reaction Al(C2H5)2(Cp)* → Al(C2H5)(Cp)* + C2H5* on Al/Cu-terminated η2-CuAl(001) (axes b < c < a)
functional: optB88-vdW//rev-vdW-DF2
remark: this method puts whole depositions too far uphill; an adsorbate's ring lies on the surface, and has nearly left its metal
ΔE_rxn (species adsorbed separately): -0.27 eV

SiHF3(ads) → SiHF2(ads) + F(ads) on the Rh(100) surface
functional: optB88-vdW//rev-vdW-DF2
remark: not checked against measurements
ΔE_rxn (species adsorbed separately): 0.41 eV

the reaction CNH* → NH* + C* on Al-terminated NiAl(100)
functional: optB88-vdW//rev-vdW-DF2
remark: not checked against measurements
ΔE_rxn (species adsorbed separately): -0.92 eV

the reaction CH3N(C)CH2C(CH3)O* → CH3N(C)CH2C(CH2)O* + H* on Ni(111)
functional: rev-vdW-DF2
remark: not checked against measurements
ΔE_rxn (species adsorbed separately): -0.39 eV

H2O* → OH* + H* on Mo(321) precovered with 3.0 (CH3)3CN/nm², cell cross-section 1.67 nm^2
functional: RPBE//rev-vdW-DF2
remark: not checked against measurements; the layer rearranges into a lower form than its reference; the layer has a lower arrangement that the search missed; the search may have missed a lower arrangement of the layer
ΔE_rxn (species adsorbed separately): -1.66 eV

the reaction AlCl2I* → AlClI* + Cl* on Al/Cu-terminated θ-CuAl2(101)
functional: r²SCAN+rVV10//rev-vdW-DF2
remark: this method puts whole depositions too far uphill
ΔE_rxn (species adsorbed separately): -0.04 eV

Ge(110) surface with its remaining dangling bonds terminated by H, reaction GeH3SiH3(g) → GeH3* + SiH3* (dissociative adsorption) at two bonded surface atoms (bare Ge and bare Ge), periodic surface cell, 1.36 nm²
functional: HSE06-D3(BJ)//r²SCAN+rVV10 with a ωB97M-V cluster correction
remark: not checked against measurements; other bonds change too; the product isn't quite the equation's
energy of reaction, from isolated reactants to product: -0.69 eV

non-crystalline La2Si2O7, reaction La-O + CH3OH → La-OCH3 + H-O of one molecule with one La-O bond, at one typical 2.64 Å bond of the attacked LaO8 unit, leaving-group O attached to 1 Si and 3 La, its other bonds at 94°, 98° and 113° to this one
functional: r²SCAN+rVV10
remark: this method missed its lab check on reaction energies; a learned potential made the glass; other bonds change too; the search is unsure in glasses with a metal
reaction energy relative to the gas-phase molecule and the pristine glass (negative = exothermic): 1.31 eV

splitting of surface-bound HCHO into surface-bound HCO and one hydrogen adatom on the silicon/titanium-terminated (131) face of C54 TiSi2 (a-axis shortest, c-axis longest)
functional: RPBE//rev-vdW-DF2
remark: not checked against measurements
ΔE_rxn (species adsorbed separately): 0.30 eV

Si(100)-(2×1) passivated with one H per dimer atom (two per dimer), etch step (*Si)2(*SiH)SiCl + Cl(g) → (*Si)(*SiH)SiCl2 + *Si• (Cl• breaking the Si-Si back bond), 1.18 nm^2 surface supercell
functional: HSE06-D3(BJ)//r²SCAN+rVV10
remark: not checked against measurements; without the halogen atom's spin-orbit coupling
reaction energy referenced to the separated reactants: -1.61 eV

reaction Hf(NH3)Cp2* → Hf(NH3)(Cp)* + (Cp)* on Hf/N-terminated HfN(100)
functional: RPBE//rev-vdW-DF2
remark: this method puts whole depositions too far uphill
ΔE_rxn (species adsorbed separately): -0.28 eV

OC(O)CFO* fragmentation step giving CFO* + CO2* on an Ir(100) slab
functional: optB88-vdW//rev-vdW-DF2
remark: not checked against measurements
ΔE_rxn (species adsorbed separately): -0.73 eV

amorphous HfO2 with 6.7 OH per nm², reaction O-H* + Ta(NtBu)(NEt2)3 → O-Ta(NtBu)(NEt2)2* + HNEt2 (first ligand exchange), 1.19 nm² cell
functional: RPBE//r²SCAN+rVV10
remark: not checked against measurements; one patch of a glass that a learned potential made; other bonds change too
E(separated products) − E(separated reactants): -0.82 eV
pre-desorption reaction energy, from separated reactants to adsorbed products: 0.45 eV
energy needed to release the adsorbed product into the gas phase: -1.27 eV

the reaction Ta(CH3O)3(NH)* + H* → Ta(CH3O)2(NH)* + CH3OH* on N-terminated ε-TaN(10-11)
functional: optB88-vdW//rev-vdW-DF2
remark: this method puts whole depositions too far uphill
ΔE_rxn (species adsorbed separately): 0.92 eV

reaction HfCpCl* → Hf(Cp)* + Cl* on Si-terminated HfSi(210) (axes b < c < a)
functional: r²SCAN+rVV10//rev-vdW-DF2
remark: this method puts whole depositions too far uphill
ΔE_rxn (species adsorbed separately): 1.08 eV

non-crystalline GeSe2, reaction Se-Se + HCl → Se-Cl + H-Se of one molecule with one Se-Se bond, at one 2.34 Å bond picked for a low transition state and for a low product, with the attacked Se bonded to 1 Se and 1 Ge, and the leaving Se to 1 Se and 1 Ge at an angle of 101° to the bond
functional: r²SCAN+rVV10
remark: this method missed its lab check on reaction energies; a learned potential made the glass; the attacked bond doesn't fully break; counted from a lower form of the glass
reaction energy relative to the gas-phase molecule and the pristine glass (negative = exothermic): 0.16 eV